DFT results

A complex of a substitutional Ti impurity at the Zr site and interstitial F in baddeleyite (ZrO2) (charge -2, spin 1/2, about C1 symmetry, nucleus: Zr with 7 O at 2.08 to 2.25 Å, 3.39 Å from the atom with the most spin) was studied in HSE06 (remark: hardly checked against measurements for such a metal; the isotropic part lacks core polarization), where its ⁹¹Zr anisotropic hyperfine coupling constant b (A∥ = a + 2b) equals 0.28 MHz.

A substitutional W impurity at the Hf site in HfZrO4 (hafnium zirconium oxide) [Pc, monoclinic] (polar orthorhombic phase, Hf and Zr in alternate (001) planes, charge -1, spin 3/2, about C1 symmetry, nucleus: Zr with 7 O at 2.05 to 2.24 Å, 3.41 Å from the atom with the most spin) was studied in PBEsol on HSE06 geometries (remark: hardly checked against measurements for such a metal; the isotropic part lacks core polarization), where its ⁹¹Zr anisotropic hyperfine coupling constant b (A∥ = a + 2b) equals 0.28 MHz.